DFT results

At the LAK on r²SCAN geometries level, an O atom (bonded to 2 In and 2 Ga; 2.96 Å from the defect) at interstitial H (charge -1; as H on metal; nearest metals Ga at 1.7 Å, In at 2.0 Å, In at 2.7 Å, Ga at 3.1 Å and Ga at 3.1 Å) in amorphous InGaZnO4 quenched at 270 K/ps (remark: such values missed their lab check; a learned potential made the glass; usually not the lowest form at this charge) shows a C_Q(¹⁷O) of 1.25 MHz.